Task: estimate the r2SCAN meta-GGA result for RuAgP [P4/nmm, tetragonal].
Answer: distance between the nearest ruthenium and phosphorus atoms 2.33 Å and distance between the nearest silver and phosphorus atoms 2.46 Å